Computed values

Task: estimate the DFT-PBE result for a (100) film of GaAl2As3 (about 8 Å thick ({110} on the underlying cubic axes), with P for the outermost As).
Answer: average nearest-neighbor distance ⟨d_NN⟩ 2.395 Å, out-of-plane distance between the outermost atoms 6.264 Å and nearest-neighbour distance from a substitution site to the rest of the slab 2.367 Å

Task: estimate the DFT-PBE result for the (100) surface of Sc5AlN6 [C2/m] (6.7 Å film).
Answer: average nearest-neighbor distance ⟨d_NN⟩ 2.143 Å, z_max − z_min of the slab's atomic positions 4.348 Å and shortest nearest-neighbor distance 2.109 Å